Rb5AgSe3 in P-62m by r2SCAN0 → calculated bandgap 2.5 eV